Computed values

Compound & Symmetry & Case & Theory & Remark & Result \\
\hline
m-zirconia & - & complex of a Ga atom occupying a Zr lattice site and an O-site vacancy, charge 0, spin 1/2, on the O site with 3 Zr at a mean 2.09 Å, about C1 symmetry, nucleus: O with 1 Ga at 2.01 Å and 2 Zr at 2.04 to 2.07 Å, 3.67 Å from the atom with the most spin & PBEsol on HSE06 geometries & this charge is never the stable one & isotropic hyperfine interaction with the oxygen-17 nucleus -21.5 MHz; uniaxial hyperfine constant b of the oxygen-17 nucleus (A∥ = a + 2b) -3.65 MHz; quadrupolar coupling constant χ of oxygen-17 -1.39 MHz; atomic spin population (Voronoi partitioning) 0.043 electrons \\
(100) facet of δ-ZnCl2 & - & reaction Zn* + PEt3(g) → Zn(PEt3)* at a top Zn atom (originally bonded to 4 Cl), 1.82 nm² surface cell & r2SCAN+rVV10 & not checked against measurements & reaction energy ΔE for taking up the ligand -1.29 eV \\
bare Co(0001) & - & ordered monolayer of the thiol C11H22S (R-SH → RS* + ½ H2, R = undec-10-enyl), 5.44 molecules per nm², 2 per cell & rev-vdW-DF2 & not checked against measurements & per-molecule reaction energy ΔEr (from the uncoated surface and gaseous reactant, ΔEr < 0 favorable) -2.52 eV; monolayer formation energy per unit area from the uncoated surface and the gas (negative if favourable) -13.7 eV/nm²; work function of the bare surface 5.23 eV \\
freestanding (010)-oriented HfO2 thin film 6 cation layers thick, cut from the ferroelectric orthorhombic Pca2_1 phase & - & polar axis c, 2×1 cell, bare, doped with 2 Gd for Hf and 1 O vacancy per 53 Å² cell, dopants in the outermost cation layer at the face with the higher vacuum level before doping & r2SCAN on r2SCAN+rVV10 geometries & the same calculation in r2SCAN+rVV10 missed its lab check; includes the doped film's leaving its phase with the dopants in the middle & segregation energy relative to the film center (negative if favorable) 0.244 eV per Gd \\
zincblende gallium phosphide & F-43m & complex of a N atom occupying a P lattice site and a Si atom occupying a Ga lattice site, charge 0, spin 1/2, about Cs symmetry, nucleus: Ga with 1 N at 2.14 Å and 3 P at 2.39 to 2.40 Å, 3.32 Å from the atom with the most spin, mean of 2 alike & r2SCAN on HSE06 geometries & probably depends on the cell's size; the isotropic part lacks core polarization; in a test radical the isotropic part was over 25% off the all-electron value & A_iso(⁶⁹Ga) 520 MHz; dipolar hyperfine coupling T(⁶⁹Ga) (A∥ = A_iso + 2T) 9.34 MHz \\
amorphous SiO2 bearing 4.1 silicon-bound CH3 groups per square nanometer & - & C atom (in C12H28HfO4; bonded to 3 H and C; one of 8 alike) of reacted Hf(OiPr)4 (split into C9H21HfO3 (on O) and C3H7O (on Si)), coverage = 0.34/nm2 & r2SCAN on r2SCAN+rVV10 geometries & one small patch, and a learned potential made the glass; other products may be lower & ground-state Bader charge of C -0.03 e; Q_Bader of C (final state, incl. core-hole charge) -1.10 e; screening electrons gained by the adsorbate with the core hole (Bader count, which overstates charge transfer) 0.06; difference between the highest and lowest initial-state C 1s shifts of like atoms 0.68 eV \\
gaseous WCl5(NEt2)⁺ & - & doublet, cation of: pentachloro(diethylamido)tungsten & ωB97X-D3(BJ) & the ion is at best metastable & shortest centre–ligand W–Cl bond distance 2.206 Å; largest W–Cl separation between centre and ligand 2.253 Å; d(W–N) 2.218 Å; minimum Cl-W-Cl angle 89 °; maximum Cl–W–Cl valence angle 174 °; minimum Cl-W-N angle 81 ° \\
GaN(0001) surface with Cl at three-quarter coverage with respect to the top Ga layer & - & one impact of a neutral 25 eV Xe atom, normally incident, aimed 1.42 Å from Cl at height 1.8 Å and 0.16 Å from Ga at depth 0.1 Å, substrate temperature 0 K, depths relative to the highest substrate atom, negative above it & r2SCAN molecular dynamics & one trajectory, not a mean & Ek(slab) after 482.7 fs 6.90 eV \\
pristine Ru(10-10) & - & ordered monolayer of the amine C4H11N (R-NH2 → RNH2*, R = butyl), coverage 4.36 molecules nm⁻², 1 per surface cell & rev-vdW-DF2 & not checked against measurements & per-molecule reaction energy ΔEr (from the uncoated surface and gaseous reactant, ΔEr < 0 favorable) -1.51 eV; monolayer formation energy per unit area from the uncoated surface and the gas (negative if favourable) -6.6 eV/nm²; work function of the bare surface 5.10 eV \\
β-phase ZrF4(100) with a single added ZrF4 unit & - & reaction Zr* + 4 F* + SiI4(g) → ZrF3I(g) + SiFI3(g) at the added Zr atom (originally bonded to 6 F), 1.54 nm² surface cell & rev-vdW-DF2//r2SCAN+rVV10 & r2SCAN+rVV10 missed its lab check on which materials etch & net reaction energy per atom removed 1.20 eV \\
BN & F-43m & C on N's site next to O on N's site, charge 0, Cs symmetry, atom: the defect's C, with 4 B as neighbours & r2SCAN & - & Einstein frequency along the stiffest axis (all other atoms fixed) 1055 cm^-1; second-highest vibrational wavenumber from the single-atom partial Hessian (all other atoms frozen) 1019 cm^-1; single-atom vibrational frequency in the softest direction with all other atoms frozen 978 cm^-1 \\
InSb (F-43m) with S on 1.56% of the Sb sites (2.3×10²⁰ cm⁻³) & - & periodic array of neutral dopants, at the undoped r2SCAN+rVV10 lattice, no spin-orbit coupling & r2SCAN & not checked against measurements; the band is ill-defined at some k-points; the Fermi level is uncertain; the sampled k-points may miss some valleys & EF − EC 0.922 eV \\